Rb2SnBr4 (Cmmm) / r²SCAN+rVV10 / magnetic moment 0.00 μB/atom
Sc5Si3 (P63/mcm), face: (1 0 0), element: Si, rich: Si / DFT (r2SCAN) / surface energy of the lowest termination of (100) at the Si-rich limit 1.61 J/m² / share of Si in (100) as seen from above at the Si-rich limit 37 %
Ni3Ti5GeO15 (P21) / r²SCAN+U / largest atomic moment 1.67 μB / magnetisation 0.00 T / lead of parallel spins over the best other order -2 meV per magnetic atom
(3-1-21)-oriented Pb6YTe7 surface (R-3) / r²SCAN+rVV10 / work function 3.93 eV